First-principles data

transition-state theory on optB88-vdW//r2SCAN+rVV10 predicts that the reaction Ru(dmbd)(CO)2* + H2 → RuH(CO)2(dmbd·H)* on a-HfO₂ with 6.7 OH groups per nm² after chemisorption of Ru(DMBD)(CO)₃ as Ru(DMBD)(CO)₂* with loss of CO (1.19 nm² surface unit cell, gas-phase pressure of 10 Pa) (remark: not checked against measurements; one patch of a glass that a learned potential made; the precursor's own reaction is doubtful) has a log₁₀ of the net reaction rate per surface site (s⁻¹) at 150 °C, side reactions ignored of -15.2, a log₁₀ of the net reaction rate per surface site (s⁻¹) at 250 °C, side reactions ignored of -11.8, a log₁₀ of the net reaction rate per surface site (s⁻¹) at 350 °C, side reactions ignored of -9.5 and a log₁₀ of the net reaction rate per surface site (s⁻¹) at 450 °C, side reactions ignored of -8.4.